Computed values

Q: What does r2SCAN+U give for NiHf2O6 (P-1)?
A: The density is 8.61 g/cm³ and the energy above competing phases is 65 meV/atom.

Task: estimate the DFT (r2SCAN) result for Mo3Ge2 (P4/mbm).
Answer: density 9.44 g/cm³, energy above competing phases 253 meV/atom, cohesive energy 4.83 eV/atom and states at Fermi level 0.79 per eV per atom

Task: estimate the DFT (r2SCAN) result for SrMn2Ge (P4/nmm).
Answer: density 5.13 g/cm³, energy above competing phases 8 meV/atom, cohesive energy 3.45 eV/atom and states at Fermi level 0.18 per eV per atom

Q: What does r2SCAN+rVV10 give for HoCCl6 (P2_1/m)?
A: The density is 3.24 g/cm³ and the energy above competing phases is 22 meV/atom.

Task: estimate the DFT (r2SCAN) result for Sr3Al5P (Pmmn).
Answer: density 3.17 g/cm³, energy above competing phases 96 meV/atom, cohesive energy 3.42 eV/atom and states at Fermi level 0.38 per eV per atom

Task: estimate the r2SCAN+rVV10 result for Sr2PdPt (Amm2).
Answer: density 7.57 g/cm³, energy above competing phases 16 meV/atom, cohesive energy 4.32 eV/atom and states at Fermi level 0.13 per eV per atom

Q: What does DFT (r2SCAN) give for LiFe2Pt (F-43m)?
A: The density is 10.28 g/cm³, the energy above competing phases is 180 meV/atom, the cohesive energy is 4.30 eV/atom and the states at Fermi level is 0.66 per eV per atom.

Q: What does DFT (r2SCAN) give for Tl4O(CO3) (P2_1/m)?
A: The density is 8.16 g/cm³ and the cohesive energy is 4.05 eV/atom.

Task: estimate the DFT (r2SCAN) result for Ti9N (Cmmm).
Answer: density 4.67 g/cm³, energy above competing phases 17 meV/atom, cohesive energy 5.12 eV/atom and states at Fermi level 0.46 per eV per atom

Task: estimate the DFT (r2SCAN) result for CuAl3O6 (R-3).
Answer: density 4.58 g/cm³, energy above competing phases 26 meV/atom and cohesive energy 5.78 eV/atom

Q: What does DFT (r2SCAN) give for Ta4Cr5B8 (I4/m) (no spin)?
A: The density is 10.51 g/cm³, the cohesive energy is 6.30 eV/atom and the states at Fermi level is 0.399 per eV per atom.

Q: What does r2SCAN+U give for Cu5MnO4 (Immm)?
A: The density is 4.45 g/cm³ and the energy above competing phases is 156 meV/atom.

Task: estimate the DFT (r2SCAN) result for SrBi3 (Pm-3m).
Answer: density 9.20 g/cm³, cohesive energy 2.64 eV/atom and states at Fermi level 0.44 per eV per atom

Q: What does DFT (r2SCAN) give for SrNb (P-3m1)?
A: The density is 3.80 g/cm³, the energy above competing phases is 38 meV/atom, the cohesive energy is 4.08 eV/atom and the states at Fermi level is 0.97 per eV per atom.

In experiments on ThSe2 (PbCl2 type, Pnma), the density is 8.5 g/cm³ (X-ray density, X-ray diffraction).
Q: What does DFT (r2SCAN) give for thorium diselenide (ThSe2) (P-62m)?
A: The density is 8.43 g/cm³, the energy above competing phases is 19 meV/atom and the cohesive energy is 5.68 eV/atom.

Q: What does DFT (r2SCAN) give for Zn3GeO5 (P6_3/mmc)?
A: The density is 6.34 g/cm³, the energy above competing phases is 215 meV/atom and the cohesive energy is 4.01 eV/atom.

Q: What does r2SCAN+U+rVV10 give for FeWBr3Cl3 (Pmma)?
A: The density is 4.50 g/cm³ and the energy above competing phases is 74 meV/atom.

Experimentally, MnO (Fm-3m) has a density of 5.4 g/cm³ (given as specific gravity).
Task: estimate the r2SCAN+U result for B8 manganese monoxide.
Answer: density 5.34 g/cm³

Task: estimate the DFT (r2SCAN) result for Nb5Si2 (P-1).
Answer: density 7.21 g/cm³, energy above competing phases 208 meV/atom, cohesive energy 6.28 eV/atom and states at Fermi level 0.72 per eV per atom

Q: What does r2SCAN+rVV10 give for Ca3Sb2As4 (C2/m)?
A: The density is 4.80 g/cm³, the cohesive energy is 3.53 eV/atom and the states at Fermi level is 0.009 per eV per atom.

Task: estimate the r2SCAN+rVV10 result for In2AlAsP2 (C2).
Answer: density 4.46 g/cm³, energy above competing phases 34 meV/atom and cohesive energy 3.65 eV/atom

Task: estimate the r2SCAN+rVV10 result for CoRhZrTe6 (Pm).
Answer: density 7.37 g/cm³, energy above competing phases 25 meV/atom, cohesive energy 4.09 eV/atom and states at Fermi level 0.29 per eV per atom

Q: What does DFT (r2SCAN) give for PdSi3 (R-3m)?
A: The density is 4.43 g/cm³, the energy above competing phases is 157 meV/atom, the cohesive energy is 4.62 eV/atom and the states at Fermi level is 0.20 per eV per atom.

Task: estimate the DFT (r2SCAN) result for ordered Ga0.5Al0.5As0.5P0.5 (R3m).
Answer: density 3.90 g/cm³, energy above competing phases 32 meV/atom and cohesive energy 3.74 eV/atom